[MEAM (force field)] B2 CoAl (Pm-3m), +2.25% uniaxial strain along [001], other dimensions held (remark: without LO-TO splitting): ω_max(Γ) = 298 cm-1